First-principles data

When the yttrium–tin complex ($\mathrm{Y_{Hf}}$–$\mathrm{Sn_{Hf}}$) in monoclinic HfO$_{2}$ (P2$_{1}$/c) (charge 0, spin 1/2, about C1 symmetry, nucleus: Hf with 7 O at 2.00 to 2.32 Å, 2.16 Å from the atom with the most spin) is calculated with DD-PBE0 on HSE06 geometries (remark: the isotropic part lacks core polarization), the ¹⁷⁷Hf Fermi contact hyperfine interaction is -23.6 MHz and the ¹⁷⁷Hf anisotropic hyperfine parameter b (A∥ = a + 2b) is 1.04 MHz.